DFT results

formula; case; functional; remark; difference between the highest and lowest initial-state C 1s shifts of like atoms [eV]
bare Mo(110) slab; "C atom (bonded to 3 H and C; one of 3 alike) of intact adsorbed (2,4-dimethylpentadienyl)(ethylcyclopentadienyl)ruthenium, areal coverage of 0.89 per square nanometer"; r2SCAN on r2SCAN+rVV10 geometries; partly dissociated, with a bond stretched by over 18%; 0.19